1. GaPt<sub>2</sub>CaGe (P4/nmm, No. 129): r2SCAN L* (CIELAB colour) 83, a* (CIELAB colour) -1, b* (CIELAB color) 16, metric chroma C*<sub>ab</sub> 16
2. Pt<sub>4</sub>Ni<sub>3</sub>Nb<sub>2</sub> (C2/m, No. 12): r2SCAN L* (CIELAB colour) 81, a* (CIELAB colour) 0.00, b* (CIELAB color) -1, metric chroma C*<sub>ab</sub> 1
3. YPd2B2C (I4/mmm): r2SCAN L* (CIELAB colour) 66, a* (CIELAB colour) 4, b* (CIELAB color) -1, metric chroma C*<sub>ab</sub> 4
4. Rh<sub>3</sub>Sr<sub>2</sub>Si (R-3m, No. 166): r2SCAN L* (CIELAB colour) 81, a* (CIELAB colour) -3, b* (CIELAB color) 5, metric chroma C*<sub>ab</sub> 6
5. SrCaTiNbO6 (F-43m): r²SCAN+U L* (CIELAB colour) 26, a* (CIELAB colour) -10, b* (CIELAB color) -15, metric chroma C*<sub>ab</sub> 18
6. Au<sub>3</sub>CoSc<sub>4</sub> (P4/mmm, No. 123): r2SCAN L* (CIELAB colour) 67, a* (CIELAB colour) 6, b* (CIELAB color) 5, metric chroma C*<sub>ab</sub> 8
7. InPd<sub>2</sub>SrGe (P4/nmm, No. 129): r2SCAN L* (CIELAB colour) 85, a* (CIELAB colour) -3, b* (CIELAB color) 21, metric chroma C*<sub>ab</sub> 21
8. Co<sub>2</sub>Y<sub>2</sub>Te (P6<sub>3</sub>/mmc, No. 194): r2SCAN L* (CIELAB colour) 72, a* (CIELAB colour) -1, b* (CIELAB color) 3, metric chroma C*<sub>ab</sub> 3
9. PtRhSr (Imma, No. 74): r2SCAN L* (CIELAB colour) 84, a* (CIELAB colour) -2, b* (CIELAB color) 9, metric chroma C*<sub>ab</sub> 10
10. Ti4CuC3 (P63/mmc): r2SCAN L* (CIELAB colour) 75, a* (CIELAB colour) 2, b* (CIELAB color) 1, metric chroma C*<sub>ab</sub> 2
11. InRuY<sub>4</sub> (F-43m, No. 216): r2SCAN L* (CIELAB colour) 78, a* (CIELAB colour) -3, b* (CIELAB color) -2, metric chroma C*<sub>ab</sub> 3
12. Al<sub>2</sub>ZnSc (Cmcm, No. 63): r2SCAN L* (CIELAB colour) 81, a* (CIELAB colour) -1, b* (CIELAB color) 5, metric chroma C*<sub>ab</sub> 5